r²SCAN+rVV10 predicts that trigonal InGaSnF6 (P3m1, trigonal) has a formation energy of -2.49 eV/atom.